Zr3C (Immm) was studied in r²SCAN, where its enthalpy of formation equals -0.50 eV atom⁻¹.
Within r²SCAN, AlInPt2 (Cmcm, #63) is found to have a crystal density of 12.59 g/cc, a mean nearest-neighbour distance of 2.591 angstrom, a cell length a of 5.555 angstrom, a unit-cell parameter b of 12.35 angstrom, a cell length c of 4.093 angstrom and an average Al-site bond length (12 nearest neighbors) of 2.827 angstrom.